Calculated properties

- vapor-phase elimination of atomic H from SiHF$_{3}$ to give SiF$_{3}$: CCSD(T)//ωB97X-D3(BJ) (remark: not checked against measurements) bond dissociation energy at 0 K 4.29 eV
- the gas-phase dissociation SiF2(OSiH3) → SiF2 + SiH3O: PBE0-D3(BJ)//ωB97X-D3(BJ) (remark: not checked against measurements) bond dissociation energy at 0 K 3.64 eV
- the gas-phase dissociation Al(iBu)Cl2 → Al(iBu)Cl + Cl: B2GP-PLYP-D3(BJ)//ωB97X-D3(BJ) (remark: not checked against measurements) bond dissociation energy at 0 K 5.03 eV
- Zn(OAc)(g) dissociating to Zn(g) and OAc(g): PBE0-D3(BJ)//ωB97X-D3(BJ) (remark: not checked against measurements) bond dissociation energy at 0 K 1.97 eV
- the gas-phase dissociation FeO(OH)2 → Fe(OH)2 + O: CCSD(T)//ωB97X-D3(BJ) (remark: not checked against measurements; some of this molecule's thresholds have a large triples correction) bond dissociation energy at 0 K 3.02 eV
- reaction C$_{2}$H$_{5}$F(g) → CH$_{2}$F(g) + CH$_{3}$(g), parent molecule: fluoroethane: ωB97M-V//ωB97X-D3(BJ) (remark: not checked against measurements) bond dissociation energy at 0 K 3.94 eV
- vapor-phase elimination of atomic Cl from HfCl$_{2}$(NH$_{3}$) to give HfCl(NH$_{3}$): PBE0-D3(BJ)//ωB97X-D3(BJ) (remark: not checked against measurements) bond dissociation energy at 0 K 4.99 eV
- the gas-phase dissociation SnHBr3 → SnBr3 + H: r2SCAN-D4//ωB97X-D3(BJ) (remark: not checked against measurements) bond dissociation energy at 0 K 2.65 eV
- the gas-phase dissociation IrCp(CO)(PMe3) → IrCp(PMe3) + CO: PBE0-D3(BJ)//ωB97X-D3(BJ) (remark: not checked against measurements) bond dissociation energy at 0 K 3.31 eV
- gas-phase dissociation SiH3(NEtMe) → SiH3 + NEtMe: r2SCAN-D4//ωB97X-D3(BJ) (remark: not checked against measurements) bond dissociation energy at 0 K 3.41 eV
- the gas-phase dissociation ZnCl(NiPr2) → Zn(NiPr2) + Cl: B2GP-PLYP-D3(BJ)//ωB97X-D3(BJ) (remark: not checked against measurements) bond dissociation energy at 0 K 4.62 eV
- gas-phase dissociation AlMe2(NH2) → AlMe2 + NH2: r2SCAN-D4//ωB97X-D3(BJ) (remark: not checked against measurements) bond dissociation energy at 0 K 4.44 eV
- gas-phase dissociation RuCpH → RuCp + H: PBE0-D3(BJ)//ωB97X-D3(BJ) (remark: not checked against measurements) bond dissociation energy at 0 K 3.08 eV
- the gas-phase dissociation InH(NEtMe) → InH + NEtMe: ωB97M-V//ωB97X-D3(BJ) (remark: not checked against measurements) bond dissociation energy at 0 K 1.04 eV
- gas-phase dissociation SeH(vinyl) → SeH + C2H3: ωB97M-V//ωB97X-D3(BJ) (remark: not checked against measurements) bond dissociation energy at 0 K 3.06 eV
- the gas-phase dissociation As(OEt)2 → As(OEt) + OEt: B2GP-PLYP-D3(BJ)//ωB97X-D3(BJ) (remark: not checked against measurements; a structure keeps a stray imaginary mode) bond dissociation energy at 0 K 3.02 eV